Calculated properties

ordered PdSe0.5S1.5 (space group Pc, monoclinic), neutral Pd vacancy (site 2 of 2), 24-atom supercell, referenced to the pure elements by LDA (remark: doubtful: it includes the strain energy of another functional's geometry) -> formation energy 1.96 eV
Zr2Hf3S9Se (space group P3m1, trigonal), neutral Zr vacancy (site 1 of 2), 45-atom supercell, referenced to the pure elements by SevenNet-l3i5 (machine-learned potential) (remark: doubtful: it includes the strain energy of another functional's geometry) -> formation energy 6.58 eV
CaCoMnGe2 (space group I-4m2), neutral Ge-on-Mn antisite, 25-atom cell, from the pure elements by HSE06 (remark: doubtful: it includes the strain energy of another functional's geometry) -> formation energy 0.37 eV
titanium tungsten aluminum carbide (Ti3WAl2C2) (space group P3m1, trigonal), neutral W-on-Al antisite (next to 6 Al and 6 Ti), 32-atom supercell, referenced to the pure elements by GGA-PBEsol -> formation energy 2.22 eV